First-principles data

We ran r2SCAN+rVV10 on (Si, Sn) co-doped monoclinic ZrO2 (P21/c) with 6.25% Si and 6.25% Sn on the cation sites (stress-free, one quasi-random Zr28Si2Sn2O64 cell) (remark: the monoclinic phase is strongly distorted; a more distorted form of the stress-free monoclinic phase is lower) and found that its average Born effective charge of Si is 4.27 e, its average Born effective charge of Zr is 5.24 e, its average Born effective charge of Sn is 4.57 e and its average Born effective charge of O is -2.57 e.
When the tetragonal polymorph of HfO2 (P42/nmc) with silicon replacing 18.8% of the host cations (stress-free, one quasi-random Hf26Si6O64 cell) is calculated with r2SCAN+rVV10 (remark: the tetragonal cell is distorted, and is tetragonal only on average), the average Born effective charge of Si is 3.92 e, the average Born effective charge of Hf is 5.12 e and the average Born effective charge of O is -2.45 e.
When the tetragonal P42/nmc phase of ZrO2 in which silicon replaces 12.5% of the cations and fills consecutive cation planes normal to the polar phase's a axis one at a time (stress-free, Zr28Si4O64 cell) is calculated with r2SCAN+rVV10 (remark: the tetragonal cell is distorted, and is tetragonal only on average), the average Born effective charge of Si is 3.81 e, the average Born effective charge of Zr is 5.34 e and the average Born effective charge of O is -2.57 e.
We ran r2SCAN+rVV10 on Hf0.5Zr0.5O2 (Pca2₁) doped with Si at 6.25% of the cation sublattice ((111) film at -1% biaxial strain, one quasi-random Hf15Zr15Si2O64 cell) and found that its average Born effective charge of Si is 4.39 e, its average Born effective charge of Hf is 5.23 e, its average Born effective charge of Zr is 5.30 e and its average Born effective charge of O is -2.60 e.
We ran r2SCAN+rVV10 on monoclinic HfO2 (P21/c) with 6.25% of its metal sites occupied by Si and 1.56% of its O sites empty, the vacancies being uncompensated (stress-free, one quasi-random Hf30Si2O63 cell) and found that its average Born effective charge of Si is 3.56 e, its average Born effective charge of Hf is 5.12 e and its average Born effective charge of O is -2.55 e.
When Pca21-phase HfO2 in which Si fills adjacent cation planes normal to a in turn, on 12.5% of the cation sites (stress-free, Hf28Si4O64 cell) is calculated with r2SCAN+rVV10, the average Born effective charge of Si is 4.19 e, the average Born effective charge of Hf is 5.17 e and the average Born effective charge of O is -2.52 e.
When ZrO2:Si (polar orthorhombic, Pca2_1) with Si on 6.25% of cation sites and 1.56% of O sites vacant, the vacancies uncompensated (stress-free, one quasi-random Zr30Si2O63 cell) is calculated with r2SCAN+rVV10, the average Born effective charge of Si is 4.15 e, the average Born effective charge of Zr is 5.27 e and the average Born effective charge of O is -2.64 e.
When t-Hf0.5Zr0.5O2 (space group P42/nmc) with 3.12% Si on cation sites and 1.56% uncompensated V_O per O site (stress-free, one quasi-random Zr16Hf15SiO63 cell) is calculated with r2SCAN+rVV10, the average Born effective charge of Si is 3.73 e, the average Born effective charge of Hf is 5.34 e, the average Born effective charge of Zr is 5.26 e and the average Born effective charge of O is -2.67 e.
We ran r2SCAN+rVV10 on HfO2 (Pca2₁) doped with Si at 6.25% of the cation sublattice ((001) film at -1% biaxial strain, one quasi-random Hf30Si2O64 cell) and found that its average Born effective charge of Si is 4.37 e, its average Born effective charge of Hf is 5.18 e and its average Born effective charge of O is -2.57 e.